Simulation summary

Crystal	System	Theory	Remark	Result
S_i at the asymmetric 70° GB (10 -6 -4 1)/(8 -6 -2 -9), hcp Ru	MLIP stability rank 25/76 (rank 1 most stable), solute coverage 0.99 atoms/nm²	r2SCAN + Landauer transport	this method missed its lab check on pure metals' clean boundaries	RA_doped − RA_clean 0.095 fΩ m²; Sharvin-corrected specific resistance 0.855 fΩ m²; mean probability of electron backscattering into the (10 -6 -4 1) grain for incidence from that grain 54.7 %; mean probability of electron backscattering into the (8 -6 -2 -9) grain for incidence from that grain 60.1 %; Landauer conductance per unit area 0.6718 ×10¹⁵ S/m²
Mg_Al substitution at the Σ3 (112)[1-10] STGB in CsCl-type RuAl	with 4.59 solute atoms per square nanometre	r2SCAN + Landauer transport	this method missed its lab check on pure metals' clean boundaries; may not be converged	RA_doped − RA_clean 0.106 fΩ m²; Sharvin-corrected specific resistance 0.761 fΩ m²; mean electron reflection probability 51.0 %; Landauer conductance per unit area 0.6700 ×10¹⁵ S/m²
B at the Σ19 (116)[1-10] symmetric tilt grain boundary in bcc Mo	interstitial, 1.63 solute atoms per nm²	r2SCAN + Landauer transport	this method missed its lab check on pure metals' clean boundaries; may not be converged	RA_doped − RA_clean -0.059 fΩ m²; Sharvin-corrected specific resistance 0.792 fΩ m²; mean electron reflection probability 49.4 %; Landauer conductance per unit area 0.6243 ×10¹⁵ S/m²
Co_Ni substitution at the Σ3 (112)[1-10] STGB in CsCl-type NiAl	with 4.98 solute atoms per square nanometre	PBEsol + Landauer transport	the same calculation in r2SCAN missed its lab check on pure metals' clean boundaries; the solute hardly binds there; the solute's site lies off the boundary plane; what a magnetic solute adds depends strongly on the functional; the functionals differ on the solute's moment; may not be converged; its magnetic state is unsure	RA_doped − RA_clean 0.185 fΩ m²; Sharvin-corrected specific resistance 0.466 fΩ m²; mean electron reflection probability 32.9 %; Landauer conductance per unit area 0.7057 ×10¹⁵ S/m²
S-decorated asymmetric Σ75 (3 -4 0)/(2 -11 10) GB (52.2°) in fcc Cu	minimum-energy arrangement found, solute density 2.09 atoms nm⁻²	LAK + Landauer transport	the same calculation in r2SCAN missed its lab check on pure metals' clean boundaries; the solute changed the boundary's structure	RA_doped − RA_clean 0.232 fΩ m²; Sharvin-corrected specific resistance 0.434 fΩ m²; mean electron reflection probability 33.6 %; Landauer conductance per unit area 0.7746 ×10¹⁵ S/m²
Mn substituting for Al at the (211) twin boundary in θ-CuAl2	2.71 solute atoms per nm²	PBEsol + Landauer transport	the same calculation in r2SCAN missed its lab check on pure metals' clean boundaries; may include another fault beside the boundary; what a magnetic solute adds depends strongly on the functional; may not be converged	RA_doped − RA_clean 0.239 fΩ m²; Sharvin-corrected specific resistance 1.11 fΩ m²; mean electron reflection probability 52.2 %; Landauer conductance per unit area 0.4720 ×10¹⁵ S/m²
Co-doped Σ7 (321)[-111] symmetric tilt grain boundary of fcc Rh	Rh-site substitution, solute areal density 1.23 nm⁻²	r2SCAN + Landauer transport	this method missed its lab check on pure metals' clean boundaries; what a magnetic solute adds depends strongly on the functional; may not be converged	RA_doped − RA_clean -0.001 fΩ m²; Sharvin-corrected specific resistance 0.502 fΩ m²; mean electron reflection probability 53.7 %; Landauer conductance per unit area 1.069 ×10¹⁵ S/m²
F at the 52.2° Σ75 (3 -4 0)/(2 -11 10) asymmetric GB in bcc W	minimum-energy arrangement found, solute density 2.66 atoms nm⁻²	LAK + Landauer transport	the same calculation in r2SCAN missed its lab check on pure metals' clean boundaries; the solute changed the boundary's structure	RA_doped − RA_clean 0.020 fΩ m²; Sharvin-corrected specific resistance 2.02 fΩ m²; mean probability of electron backscattering into the (3 -4 0) grain for incidence from that grain 59.0 %; mean probability of electron backscattering into the (2 -11 10) grain for incidence from that grain 58.8 %; Landauer conductance per unit area 0.2913 ×10¹⁵ S/m²